Computed values

When an H atom (of a hydroxyl; nearest O at 0.975 and 2.08 Å; its O has Zn at 2.00 Å (which has 5 O), Ga at 2.05 Å (6 O), In at 2.25 Å (6 O)) at interstitial H (charge -1; as a hydroxyl; nearest metals Zn at 2.5 Å, Ga at 2.8 Å, In at 2.9 Å, Zn at 3.0 Å and Ga at 3.1 Å) in amorphous phase of InGaZnO4 (270 K/ps quench) is calculated with DFT (r2SCAN) (remark: such values missed their lab check, which had only other elements; a learned potential made the glass; metals trap two of the electrons, and in HSE06 such forms are almost never as stable as charge +1; includes a lasting rearrangement of the glass), the quadrupole coupling C_Q of ²H is 0.267 MHz and the field-gradient asymmetry η is 0.00.